Computed values

NaLuF4 (sodium lutetium tetrafluoride) (I41/amd) | DFT (r2SCAN) | total magnetic moment per atom: 0.0 μ_B/atom
LiSr2Al(CN2)4 (I-42m) | r2SCANh | total magnetic moment per atom: 0.0 μ_B/atom
NbSiO4 (I41/amd) | hybrid DFT (HSE06) | total magnetic moment per atom: 0.0 μ_B/atom
TaNb9O (P4/mmm) | DFT (r2SCAN) | total magnetic moment per atom: 0.0 μ_B/atom
MgAl2SiP4 (Pmc21) | r2SCAN+rVV10 | total magnetic moment per atom: 0.0 μ_B/atom
bixbyite In2O3 (Ia-3) | r2SCAN+rVV10 | total magnetic moment per atom: 0.0 μ_B/atom
AlBO3 (aluminium orthoborate) (P21/c) | r2SCANh | total magnetic moment per atom: 0.0 μ_B/atom
CdSiP2 (cadmium silicon diphosphide) (I-42d) | DFT (r2SCAN) | total magnetic moment per atom: 0.0 μ_B/atom
Ca2Zr7O16 (P1) | DFT (r2SCAN) | total magnetic moment per atom: 0.0 μ_B/atom
MgMnPd (P4/mmm) | DFT (r2SCAN) | total magnetic moment per atom: 0.0 μ_B/atom
RbSn3Sb3 (Cmc21) | hybrid DFT (HSE06) | total magnetic moment per atom: 0.0 μ_B/atom
Zn3HfNbN5 (P21) | DFT (r2SCAN) | total magnetic moment per atom: 0.0 μ_B/atom
ScMoN2 (P63/mmc) | DFT (r2SCAN) | total magnetic moment per atom: 0.0 μ_B/atom
O3-NaTiO2 (R-3m) | DFT (r2SCAN) (remark: the magnetic order is undecided) | total magnetic moment per atom: 0.0 μ_B/atom
V2NS (P63/mmc) | DFT (r2SCAN) | total magnetic moment per atom: 0.0 μ_B/atom
KPtBi (P21/m) | DFT (r2SCAN) | total magnetic moment per atom: 0.0 μ_B/atom
PtSi2P2 (C2/c) | DFT (r2SCAN) | total magnetic moment per atom: 0.0 μ_B/atom
DyGaAl (P63/mmc) | DFT (r2SCAN) (remark: 4f moments left out) | total magnetic moment per atom: 0.0 μ_B/atom
Ag3CuZnBeSi2Se7S (P1) | DFT (r2SCAN) | total magnetic moment per atom: 0.0 μ_B/atom
Cu3Au-type HfPt3 | DFT (r2SCAN) | total magnetic moment per atom: 0.0 μ_B/atom
Sc5Ta2B12 (R-3m) | DFT (r2SCAN) | total magnetic moment per atom: 0.0 μ_B/atom
RaThHg2Pb2 (P-6m2) | DFT (r2SCAN) | total magnetic moment per atom: 0.0 μ_B/atom
pyrochlore-type tungstia | r2SCAN+U | total magnetic moment per atom: 0.0 μ_B/atom
Sc2O3 (P-3m1) | DFT (r2SCAN) | total magnetic moment per atom: 0.0 μ_B/atom
AgInTeSe (I212121) | DFT (r2SCAN) | total magnetic moment per atom: 0.0 μ_B/atom
Y6BeI12 (P-1) | DFT (r2SCAN) | total magnetic moment per atom: 0.0 μ_B/atom
PbCeTeO6 (Pna21) | DFT (PBEsol) | total magnetic moment per atom: 0.0 μ_B/atom
MgHf2Os (Fm-3m) | DFT (r2SCAN) | total magnetic moment per atom: 0.0 μ_B/atom
V3N (Cmc21) | DFT (r2SCAN) (remark: the magnetic order is undecided) | total magnetic moment per atom: 0.1 μ_B/atom
Ba2PbBiO6 (C2/m) | DFT (r2SCAN) | total magnetic moment per atom: 0.0 μ_B/atom
CaNiBN (P4/nmm) | DFT (r2SCAN) | total magnetic moment per atom: 0.0 μ_B/atom
HfTa2Sb (Cmcm) | r2SCAN+rVV10 | total magnetic moment per atom: 0.0 μ_B/atom